DFT results

r2SCAN+rVV10 predicts that CrPb2Tl3Se6 (C2/m) has a μ_Cr of 2.77 μ_B.

r2SCAN+U gives HgNiCoF6 (P-31c) a μ_Ni of -1.75 μ_B and a μ_Co of 2.64 μ_B.

r2SCAN+U predicts that U2Cs5F12 (C2/m) has a μ_U of 2.10 μ_B.

DFT-r2SCAN predicts that Y2EuF8 (Cm) has a μ_Eu of 6.82 μ_B.

r2SCAN+rVV10 predicts that Ta2CuF12 (P-1) has a μ_Cu of 0.80 μ_B.

r2SCAN+U+rVV10 predicts that CrNa3Rb3Br8 (C2/m) has a μ_Cr of 3.62 μ_B.

DFT-r2SCAN gives LiAmS2 (R-3m) a μ_Am of 5.87 μ_B and a μ_S of -0.13 μ_B.

r2SCAN+rVV10 gives La5CuBi3 (P63/mcm) a μ_Cu of 0.10 μ_B and a μ_Bi of -0.04 μ_B.

DFT-r2SCAN gives IrNi8Y3 (R-3m) a μ_Ir of 0.07 μ_B.

r2SCAN+U predicts that V3MnLi4O8 (C2/m) has a μ_Mn of 3.31 μ_B.

DFT-r2SCAN predicts that ZnPt2Ni (P4/mmm) has a μ_Ni of 0.90 μ_B and a μ_Pt of 0.20 μ_B.

r2SCAN+rVV10 predicts that ZnEuKS3 (Cmcm) has a μ_Eu of 6.32 μ_B.